DFT results

Within DD-RSH-CAM, a neutral Au-on-Cd antisite in Au1 Cd1 Rb1 S2 (space group Pcca, No. 54) (40 atoms/cell) is found to have a calculated energy separation between the highest filled and lowest empty states of 2.021 eV, a net μ_spin per cell of 1 Bohr magnetons and a maximum atom-resolved spin moment of 0.242 Bohr magnetons.
A neutral Pt vacancy (site 3 of 3) in Pt5 S4 Se6 (space group P-3m1, No. 164) (60 atoms/cell) was studied in rVV10, where its average DOS within approximately ±0.4 eV of the Fermi level equals 0.302 states/eV per atom.
Within r²SCAN+rVV10, a neutral Al vacancy (site 1 of 3) in CoPtNi3Al3 (space group P4mm) (32-atom cell) is found to have an average DOS within approximately ±0.4 eV of the Fermi level of 0.659 states/eV per atom.
Within PET-OMAD-S (machine-learned potential), Bi substituting for Cu in Ba2CuO3 (space group Immm) (1 in 5) is found to have an energy of substitution of 0.1 eV.
a (100)-oriented Mg1 Se3 Y2 surface (space group I4/mmm, No. 139) (film thickness 7.9 Å) was studied in DFT-LDA, where its calculated bandgap equals 0.0 eV.
Mg3Y3IrZn2 (space group P-62m) was studied in GGA-PBEsol (remark: without LO-TO splitting), where its highest phonon wavenumber at q = 0 (without LO–TO splitting) equals 303 1/cm.
Within rVV10, a 2D slab of Br1 I3 Mg2 (space group Pm, No. 6) (N = 2 layers) is found to have a direction-averaged hole mass mh (harmonic mean) of 0.530 m_e.
Within r²SCAN+SOC, a Cu substitutional on Ir in Al4 Ir1 Ni2 Ru1 (space group R-3m, No. 166) (1 out of 4) is found to have an average DOS within approximately ±0.4 eV of the Fermi level of 0.431 states/eV per atom.
Within GGA-PBEsol, C2 Ga2 Ti1 Zr5 (space group Amm2, No. 38) is found to have a volume per atom of 17 Å³ per atom.
Within r²SCAN+D3(BJ)-ATM, a 2D slab of Br6 Cd1 V2 (space group C2/m, No. 12) (1-layer) (remark: not the ground state) is found to have a cleaving energy of 0.2 J m-2.
Ca4Cu3AgCo2O4S4 (space group C222) was studied in GGA-PBEsol (remark: doubtful), where its maximum atom-resolved spin moment equals 1.528 Bohr magnetons.
Ge1 O4 Ra2 (space group I4/mmm, No. 139) was studied in r²SCAN, where its volume per atom equals 16 Å³ per atom.